1. NbP12Ru2 in C2/c: r2SCAN elastic constant (C11) 265 GPa, elastic constant (C12) 73.2 GPa, elastic constant (C13) 86.3 GPa, elastic constant (C22) 329 GPa, elastic constant (C23) 50.3 GPa, elastic constant (C33) 295 GPa
2. La4MgTe7 in Cm: r²SCAN+rVV10 elastic constant (C44) 18.7 GPa, elastic constant (C55) 15.0 GPa, elastic constant (C66) 30.3 GPa, elastic constant (C15) -1.8 GPa, elastic constant (C25) 0.5 GPa, elastic constant (C35) 2.0 GPa